Relaxed structures from a DFT study of Cu(cyclo[CCHCHCHCH]) adsorbed on Al/Cu-terminated η2-CuAl(001) (axes b < c < a)

They can include metastable forms and reference structures, such as a clean host or a free molecule. Learned potentials proposed many of the starting structures, and made any amorphous part.

A slab (Al60C5Cu56H4), relaxed in rev-vdW-DF2 with the first 80 atoms held:
125
Lattice="11.861 0 0 -5.7262 10.3872 0 0 0 27.5" pbc="T T F"
Al 3.222 1.439 6
Cu 5.719 1.651 6.026
Al -0.295 3.516 6
Cu 2.202 3.728 6.026
Al 8.048 5.594 6
Cu -1.315 5.806 6.026
Al 4.531 7.671 6
Cu 7.028 7.883 6.026
Al 1.013 9.749 6
Cu 3.511 9.961 6.026
Al 8.217 1.863 6.053
Al 4.699 3.94 6.053
Al 1.182 6.018 6.053
Al -2.335 8.095 6.053
Al 6.008 10.173 6.053
Cu 1.074 1.818 7.314
Cu 9.417 3.895 7.314
Cu 5.9 5.973 7.314
Cu 2.382 8.05 7.314
Cu -1.135 10.128 7.314
Cu 10.333 1.429 7.399
Cu 6.815 3.507 7.399
Cu 3.298 5.584 7.399
Cu -0.219 7.662 7.399
Cu -3.737 9.739 7.399
Al 5.745 1.694 8.638
Al 2.228 3.772 8.638
Al -1.29 5.849 8.638
Al 7.054 7.926 8.638
Al 3.536 10.004 8.638
Al 2.954 0.985 8.86
Al -0.563 3.063 8.86
Al 7.78 5.14 8.86
Al 4.263 7.217 8.86
Al 0.745 9.295 8.86
Al 0.163 0.276 9.083
Al 8.507 2.353 9.083
Al 4.989 4.431 9.083
Al 1.472 6.508 9.083
Al -2.046 8.586 9.083
Cu 7.436 0.541 10.321
Cu 3.919 2.618 10.321
Cu 0.401 4.696 10.321
Cu -3.116 6.773 10.321
Cu 5.227 8.851 10.321
Cu 4.834 0.152 10.406
Cu 1.317 2.229 10.406
Cu -2.201 4.307 10.406
Cu 6.143 6.384 10.406
Cu 2.625 8.462 10.406
Al 9.552 0.107 11.668
Cu 0.189 0.319 11.694
Al 2.686 0.531 11.72
Al 6.035 2.185 11.668
Cu 8.532 2.397 11.694
Al -0.832 2.608 11.72
Al 2.517 4.262 11.668
Cu 5.015 4.474 11.694
Al 7.512 4.686 11.72
Al -1 6.34 11.668
Cu 1.497 6.551 11.694
Al 3.995 6.763 11.72
Al -4.518 8.417 11.668
Cu -2.02 8.629 11.694
Al 0.477 8.841 11.72
Cu 7.404 0.486 12.982
Cu 3.886 2.564 12.982
Cu 0.369 4.641 12.982
Cu -3.148 6.718 12.982
Cu 5.195 8.796 12.982
Cu 4.802 0.097 13.067
Cu 1.284 2.175 13.067
Cu -2.233 4.252 13.067
Cu 6.111 6.33 13.067
Cu 2.593 8.407 13.067
Al 0.214 0.362 14.305
Al 8.557 2.44 14.305
Al 5.04 4.517 14.305
Al 1.523 6.595 14.305
Al -1.995 8.672 14.305
Al 5.797 1.763 14.524
Al 2.281 3.832 14.515
Al -1.262 5.925 14.515
Al 7.089 8.005 14.523
Al 3.536 10.004 14.628
Al -0.529 3.121 14.749
Al 4.318 7.226 14.724
Al 0.727 9.348 14.724
Al 2.984 1.031 14.751
Al 7.806 5.188 14.751
Cu 10.261 1.307 16.024
Cu 6.765 3.348 16.087
Cu 3.221 5.431 16.056
Cu -0.316 7.52 16.056
Cu -3.851 9.617 16.087
Cu 7.717 0.933 16.158
Cu 4.2 3.04 16.158
Cu 0.673 5.156 16.163
Cu -2.881 7.222 16.159
Cu 5.436 9.284 16.157
Al 5.422 5.128 17.11
Al 1.898 7.229 17.123
Al -1.642 9.301 17.11
Al 0.579 1.004 17.215
Al 8.944 3.067 17.218
Cu -0.42 3.304 17.242
Cu 4.353 7.345 17.21
Cu 0.815 9.435 17.211
Cu 3.045 1.147 17.259
Al 5.537 1.289 17.295
Al 2.039 3.401 17.3
Cu 7.88 5.296 17.259
Al -1.522 5.504 17.3
Al 6.8 7.548 17.294
Al 3.271 9.552 17.668
Cu 10.452 1.625 18.601
C 3.737 10.333 19.412
H 7.802 1.427 19.765
H 5.837 9.59 19.751
C 8.837 1.132 19.942
C 5.082 10.354 19.934
C 10.985 1.122 20.766
C 9.767 1.842 20.77
H 0.033 1.395 21.299
H 9.572 2.768 21.307

A slab (Al60C5Cu56H4), relaxed in rev-vdW-DF2 with the first 80 atoms held:
125
Lattice="11.861 0 0 -5.7262 10.3872 0 0 0 27.5" pbc="T T F"
Al 3.222 1.439 6
Cu 5.719 1.651 6.026
Al -0.295 3.516 6
Cu 2.202 3.728 6.026
Al 8.048 5.594 6
Cu -1.315 5.806 6.026
Al 4.531 7.671 6
Cu 7.028 7.883 6.026
Al 1.013 9.749 6
Cu 3.511 9.961 6.026
Al 8.217 1.863 6.053
Al 4.699 3.94 6.053
Al 1.182 6.018 6.053
Al -2.335 8.095 6.053
Al 6.008 10.173 6.053
Cu 1.074 1.818 7.314
Cu 9.417 3.895 7.314
Cu 5.9 5.973 7.314
Cu 2.382 8.05 7.314
Cu -1.135 10.128 7.314
Cu 10.333 1.429 7.399
Cu 6.815 3.507 7.399
Cu 3.298 5.584 7.399
Cu -0.219 7.662 7.399
Cu -3.737 9.739 7.399
Al 5.745 1.694 8.638
Al 2.228 3.772 8.638
Al -1.29 5.849 8.638
Al 7.054 7.926 8.638
Al 3.536 10.004 8.638
Al 2.954 0.985 8.86
Al -0.563 3.063 8.86
Al 7.78 5.14 8.86
Al 4.263 7.217 8.86
Al 0.745 9.295 8.86
Al 0.163 0.276 9.083
Al 8.507 2.353 9.083
Al 4.989 4.431 9.083
Al 1.472 6.508 9.083
Al -2.046 8.586 9.083
Cu 7.436 0.541 10.321
Cu 3.919 2.618 10.321
Cu 0.401 4.696 10.321
Cu -3.116 6.773 10.321
Cu 5.227 8.851 10.321
Cu 4.834 0.152 10.406
Cu 1.317 2.229 10.406
Cu -2.201 4.307 10.406
Cu 6.143 6.384 10.406
Cu 2.625 8.462 10.406
Al 9.552 0.107 11.668
Cu 0.189 0.319 11.694
Al 2.686 0.531 11.72
Al 6.035 2.185 11.668
Cu 8.532 2.397 11.694
Al -0.832 2.608 11.72
Al 2.517 4.262 11.668
Cu 5.015 4.474 11.694
Al 7.512 4.686 11.72
Al -1 6.34 11.668
Cu 1.497 6.551 11.694
Al 3.995 6.763 11.72
Al -4.518 8.417 11.668
Cu -2.02 8.629 11.694
Al 0.477 8.841 11.72
Cu 7.404 0.486 12.982
Cu 3.886 2.564 12.982
Cu 0.369 4.641 12.982
Cu -3.148 6.718 12.982
Cu 5.195 8.796 12.982
Cu 4.802 0.097 13.067
Cu 1.284 2.175 13.067
Cu -2.233 4.252 13.067
Cu 6.111 6.33 13.067
Cu 2.593 8.407 13.067
Al 0.214 0.362 14.305
Al 8.557 2.44 14.305
Al 5.04 4.517 14.305
Al 1.523 6.595 14.305
Al -1.995 8.672 14.305
Al 5.799 1.76 14.526
Al 2.276 3.809 14.533
Al 7.108 8 14.51
Al 3.57 10.066 14.532
Al -1.301 5.878 14.595
Al -0.539 3.075 14.714
Al 7.764 5.209 14.747
Al 0.768 9.342 14.718
Al 2.99 1.021 14.752
Al 4.311 7.272 14.781
Cu 0.632 5.091 16.041
Cu 3.194 5.466 16.025
Cu -0.296 7.53 16.006
Cu 10.24 1.273 16.074
Cu 4.174 3.031 16.136
Cu 6.727 3.381 16.075
Cu -3.831 9.595 16.061
Cu 7.704 0.992 16.189
Cu -2.847 7.208 16.2
Cu 5.46 9.256 16.186
Al 0.587 0.991 17.119
Al 8.972 3.143 17.089
Al -1.635 9.273 17.127
Cu -0.455 3.214 17.174
Cu 0.813 9.449 17.197
Cu 3.042 1.124 17.251
Al 5.513 1.303 17.302
Al 5.391 5.08 17.261
Cu 7.888 5.305 17.26
Cu 4.316 7.336 17.332
Al 6.807 7.506 17.282
Al 3.249 9.532 17.278
Al 2.023 3.403 17.36
Al 1.716 7.101 17.401
Al -1.463 5.636 17.607
Cu 3.19 5.346 18.503
C -0.222 5.658 19.172
C 0.923 6.527 19.393
H 0.81 7.613 19.527
H -0.541 3.548 19.814
C 0.097 4.436 19.803
C 1.922 5.784 20.165
C 1.387 4.495 20.389
H 2.71 6.246 20.767
H 1.875 3.7 20.953

A slab (Al60C5Cu56H4), relaxed in rev-vdW-DF2 with the first 80 atoms held:
125
Lattice="11.861 0 0 -5.7262 10.3872 0 0 0 27.5" pbc="T T F"
Al 3.222 1.439 6
Cu 5.719 1.651 6.026
Al -0.295 3.516 6
Cu 2.202 3.728 6.026
Al 8.048 5.594 6
Cu -1.315 5.806 6.026
Al 4.531 7.671 6
Cu 7.028 7.883 6.026
Al 1.013 9.749 6
Cu 3.511 9.961 6.026
Al 8.217 1.863 6.053
Al 4.699 3.94 6.053
Al 1.182 6.018 6.053
Al -2.335 8.095 6.053
Al 6.008 10.173 6.053
Cu 1.074 1.818 7.314
Cu 9.417 3.895 7.314
Cu 5.9 5.973 7.314
Cu 2.382 8.05 7.314
Cu -1.135 10.128 7.314
Cu 10.333 1.429 7.399
Cu 6.815 3.507 7.399
Cu 3.298 5.584 7.399
Cu -0.219 7.662 7.399
Cu -3.737 9.739 7.399
Al 5.745 1.694 8.638
Al 2.228 3.772 8.638
Al -1.29 5.849 8.638
Al 7.054 7.926 8.638
Al 3.536 10.004 8.638
Al 2.954 0.985 8.86
Al -0.563 3.063 8.86
Al 7.78 5.14 8.86
Al 4.263 7.217 8.86
Al 0.745 9.295 8.86
Al 0.163 0.276 9.083
Al 8.507 2.353 9.083
Al 4.989 4.431 9.083
Al 1.472 6.508 9.083
Al -2.046 8.586 9.083
Cu 7.436 0.541 10.321
Cu 3.919 2.618 10.321
Cu 0.401 4.696 10.321
Cu -3.116 6.773 10.321
Cu 5.227 8.851 10.321
Cu 4.834 0.152 10.406
Cu 1.317 2.229 10.406
Cu -2.201 4.307 10.406
Cu 6.143 6.384 10.406
Cu 2.625 8.462 10.406
Al 9.552 0.107 11.668
Cu 0.189 0.319 11.694
Al 2.686 0.531 11.72
Al 6.035 2.185 11.668
Cu 8.532 2.397 11.694
Al -0.832 2.608 11.72
Al 2.517 4.262 11.668
Cu 5.015 4.474 11.694
Al 7.512 4.686 11.72
Al -1 6.34 11.668
Cu 1.497 6.551 11.694
Al 3.995 6.763 11.72
Al -4.518 8.417 11.668
Cu -2.02 8.629 11.694
Al 0.477 8.841 11.72
Cu 7.404 0.486 12.982
Cu 3.886 2.564 12.982
Cu 0.369 4.641 12.982
Cu -3.148 6.718 12.982
Cu 5.195 8.796 12.982
Cu 4.802 0.097 13.067
Cu 1.284 2.175 13.067
Cu -2.233 4.252 13.067
Cu 6.111 6.33 13.067
Cu 2.593 8.407 13.067
Al 0.214 0.362 14.305
Al 8.557 2.44 14.305
Al 5.04 4.517 14.305
Al 1.523 6.595 14.305
Al -1.995 8.672 14.305
Al 5.77 1.772 14.52
Al 2.285 3.837 14.524
Al 7.088 8.01 14.532
Al -1.272 5.881 14.573
Al 3.559 10.004 14.583
Al -0.525 3.104 14.681
Al 4.316 7.229 14.736
Al 0.731 9.345 14.719
Al 2.977 1.023 14.773
Al 7.801 5.191 14.803
Cu 10.27 1.316 15.925
Cu 7.659 0.888 16.043
Cu -0.299 7.543 16.047
Cu 6.76 3.333 16.1
Cu 0.679 5.157 16.136
Cu 3.225 5.438 16.086
Cu -2.891 7.192 16.141
Cu 5.449 9.286 16.148
Cu -3.89 9.624 16.138
Cu 4.165 3.042 16.195
Cu -0.541 3.289 17.12
Al 5.457 5.129 17.121
Al 1.925 7.266 17.128
Al -1.663 9.294 17.113
Cu 4.376 7.367 17.236
Cu 0.819 9.448 17.233
Cu 2.956 1.138 17.289
Al 5.499 1.284 17.284
Al 1.934 3.358 17.268
Al 6.834 7.512 17.304
Al 0.382 0.972 17.41
Al 8.811 2.682 17.355
Cu 7.995 5.171 17.354
Al -1.4 5.683 17.399
Al 3.336 9.69 17.564
C 9.661 0.491 19.046
Cu -1.945 4.021 19.016
C 11.023 0.655 19.49
H 6.03 10.224 19.505
C 8.943 1.593 19.572
H 7.851 1.672 19.598
C -0.749 1.807 20.324
C 9.842 2.42 20.379
H 0.139 2.144 20.859
H 9.523 3.107 21.173

A slab (Al60C5Cu56H4), relaxed in rev-vdW-DF2 with the first 80 atoms held:
125
Lattice="11.861 0 0 -5.7262 10.3872 0 0 0 27.5" pbc="T T F"
Al 3.222 1.439 6
Cu 5.719 1.651 6.026
Al -0.295 3.516 6
Cu 2.202 3.728 6.026
Al 8.048 5.594 6
Cu -1.315 5.806 6.026
Al 4.531 7.671 6
Cu 7.028 7.883 6.026
Al 1.013 9.749 6
Cu 3.511 9.961 6.026
Al 8.217 1.863 6.053
Al 4.699 3.94 6.053
Al 1.182 6.018 6.053
Al -2.335 8.095 6.053
Al 6.008 10.173 6.053
Cu 1.074 1.818 7.314
Cu 9.417 3.895 7.314
Cu 5.9 5.973 7.314
Cu 2.382 8.05 7.314
Cu -1.135 10.128 7.314
Cu 10.333 1.429 7.399
Cu 6.815 3.507 7.399
Cu 3.298 5.584 7.399
Cu -0.219 7.662 7.399
Cu -3.737 9.739 7.399
Al 5.745 1.694 8.638
Al 2.228 3.772 8.638
Al -1.29 5.849 8.638
Al 7.054 7.926 8.638
Al 3.536 10.004 8.638
Al 2.954 0.985 8.86
Al -0.563 3.063 8.86
Al 7.78 5.14 8.86
Al 4.263 7.217 8.86
Al 0.745 9.295 8.86
Al 0.163 0.276 9.083
Al 8.507 2.353 9.083
Al 4.989 4.431 9.083
Al 1.472 6.508 9.083
Al -2.046 8.586 9.083
Cu 7.436 0.541 10.321
Cu 3.919 2.618 10.321
Cu 0.401 4.696 10.321
Cu -3.116 6.773 10.321
Cu 5.227 8.851 10.321
Cu 4.834 0.152 10.406
Cu 1.317 2.229 10.406
Cu -2.201 4.307 10.406
Cu 6.143 6.384 10.406
Cu 2.625 8.462 10.406
Al 9.552 0.107 11.668
Cu 0.189 0.319 11.694
Al 2.686 0.531 11.72
Al 6.035 2.185 11.668
Cu 8.532 2.397 11.694
Al -0.832 2.608 11.72
Al 2.517 4.262 11.668
Cu 5.015 4.474 11.694
Al 7.512 4.686 11.72
Al -1 6.34 11.668
Cu 1.497 6.551 11.694
Al 3.995 6.763 11.72
Al -4.518 8.417 11.668
Cu -2.02 8.629 11.694
Al 0.477 8.841 11.72
Cu 7.404 0.486 12.982
Cu 3.886 2.564 12.982
Cu 0.369 4.641 12.982
Cu -3.148 6.718 12.982
Cu 5.195 8.796 12.982
Cu 4.802 0.097 13.067
Cu 1.284 2.175 13.067
Cu -2.233 4.252 13.067
Cu 6.111 6.33 13.067
Cu 2.593 8.407 13.067
Al 0.214 0.362 14.305
Al 8.557 2.44 14.305
Al 5.04 4.517 14.305
Al 1.523 6.595 14.305
Al -1.995 8.672 14.305
Al 5.803 1.768 14.52
Al 2.263 3.836 14.527
Al -1.252 5.926 14.527
Al 7.103 7.941 14.565
Al 3.531 10.061 14.553
Al -0.536 3.113 14.73
Al 4.264 7.229 14.689
Al 3.009 1.047 14.782
Al 7.832 5.178 14.766
Al 0.751 9.366 14.75
Cu 10.265 1.295 16.015
Cu -0.285 7.526 16.049
Cu 5.443 9.233 16.015
Cu -3.832 9.633 15.993
Cu 6.727 3.371 16.074
Cu 3.211 5.422 16.069
Cu 7.74 0.989 16.222
Cu 4.155 3.02 16.202
Cu 0.666 5.126 16.184
Cu -2.866 7.255 16.259
Al 8.928 3.071 17.12
Al 5.419 5.165 17.112
Al 1.921 7.261 17.096
Cu -0.49 3.194 17.224
Cu 4.346 7.368 17.161
Al -1.543 9.282 17.176
Cu 3.011 1.077 17.348
Al 5.529 1.295 17.298
Al 1.935 3.271 17.27
Cu 7.854 5.331 17.271
Al -1.519 5.458 17.295
Cu 0.922 9.464 17.252
Al 0.405 0.795 17.411
Al 6.79 7.645 17.472
Al 3.45 9.707 17.509
Cu -3.598 9.335 18.504
C 11.566 0.073 19.352
C 6.588 9.215 19.476
C 4.429 10.18 19.627
H 0.135 1.018 19.715
H 9.421 0.546 19.925
C 5.636 8.23 19.854
H 5.857 7.179 20.047
C 4.353 8.812 19.985
H 3.445 8.294 20.295

A slab (Al60C5Cu56H4), relaxed in rev-vdW-DF2 with the first 80 atoms held:
125
Lattice="11.861 0 0 -5.7262 10.3872 0 0 0 27.5" pbc="T T F"
Al 3.222 1.439 6
Cu 5.719 1.651 6.026
Al -0.295 3.516 6
Cu 2.202 3.728 6.026
Al 8.048 5.594 6
Cu -1.315 5.806 6.026
Al 4.531 7.671 6
Cu 7.028 7.883 6.026
Al 1.013 9.749 6
Cu 3.511 9.961 6.026
Al 8.217 1.863 6.053
Al 4.699 3.94 6.053
Al 1.182 6.018 6.053
Al -2.335 8.095 6.053
Al 6.008 10.173 6.053
Cu 1.074 1.818 7.314
Cu 9.417 3.895 7.314
Cu 5.9 5.973 7.314
Cu 2.382 8.05 7.314
Cu -1.135 10.128 7.314
Cu 10.333 1.429 7.399
Cu 6.815 3.507 7.399
Cu 3.298 5.584 7.399
Cu -0.219 7.662 7.399
Cu -3.737 9.739 7.399
Al 5.745 1.694 8.638
Al 2.228 3.772 8.638
Al -1.29 5.849 8.638
Al 7.054 7.926 8.638
Al 3.536 10.004 8.638
Al 2.954 0.985 8.86
Al -0.563 3.063 8.86
Al 7.78 5.14 8.86
Al 4.263 7.217 8.86
Al 0.745 9.295 8.86
Al 0.163 0.276 9.083
Al 8.507 2.353 9.083
Al 4.989 4.431 9.083
Al 1.472 6.508 9.083
Al -2.046 8.586 9.083
Cu 7.436 0.541 10.321
Cu 3.919 2.618 10.321
Cu 0.401 4.696 10.321
Cu -3.116 6.773 10.321
Cu 5.227 8.851 10.321
Cu 4.834 0.152 10.406
Cu 1.317 2.229 10.406
Cu -2.201 4.307 10.406
Cu 6.143 6.384 10.406
Cu 2.625 8.462 10.406
Al 9.552 0.107 11.668
Cu 0.189 0.319 11.694
Al 2.686 0.531 11.72
Al 6.035 2.185 11.668
Cu 8.532 2.397 11.694
Al -0.832 2.608 11.72
Al 2.517 4.262 11.668
Cu 5.015 4.474 11.694
Al 7.512 4.686 11.72
Al -1 6.34 11.668
Cu 1.497 6.551 11.694
Al 3.995 6.763 11.72
Al -4.518 8.417 11.668
Cu -2.02 8.629 11.694
Al 0.477 8.841 11.72
Cu 7.404 0.486 12.982
Cu 3.886 2.564 12.982
Cu 0.369 4.641 12.982
Cu -3.148 6.718 12.982
Cu 5.195 8.796 12.982
Cu 4.802 0.097 13.067
Cu 1.284 2.175 13.067
Cu -2.233 4.252 13.067
Cu 6.111 6.33 13.067
Cu 2.593 8.407 13.067
Al 0.214 0.362 14.305
Al 8.557 2.44 14.305
Al 5.04 4.517 14.305
Al 1.523 6.595 14.305
Al -1.995 8.672 14.305
Al 5.755 1.766 14.541
Al -1.245 5.947 14.483
Al 7.082 7.997 14.519
Al 2.266 3.805 14.58
Al 3.55 10.029 14.601
Al 2.977 0.982 14.656
Al 0.76 9.343 14.745
Al -0.535 3.134 14.779
Al 7.826 5.195 14.757
Al 4.295 7.251 14.763
Cu 7.683 0.965 16.143
Cu 10.288 1.303 16.054
Cu 6.735 3.379 16.051
Cu 3.195 5.443 16.116
Cu -2.881 7.224 16.134
Cu -0.303 7.524 16.059
Cu -3.839 9.6 16.06
Cu 4.19 3.112 16.235
Cu 0.67 5.122 16.159
Cu 5.465 9.283 16.156
Cu 3.083 1.149 17.069
Al 5.422 5.173 17.127
Al 1.885 7.237 17.141
Al -1.625 9.31 17.092
Al 8.876 3.077 17.167
Al -1.542 5.497 17.213
Cu 0.832 9.452 17.25
Al 0.607 0.926 17.271
Al 5.521 1.318 17.312
Cu -0.504 3.251 17.273
Cu 7.865 5.319 17.27
Cu 4.346 7.39 17.263
Al 6.825 7.576 17.318
Al 2.053 3.429 17.506
Al 3.315 9.654 17.506
Cu 10.072 1.265 18.513
C 0.926 2.805 19.08
C 0.855 1.363 19.419
H 1.745 0.738 19.531
C -0.254 3.368 19.642
H -0.49 4.432 19.669
C -0.339 1.132 20.196
C -1.028 2.358 20.315
H 11.28 0.208 20.718
H 9.943 2.537 20.919
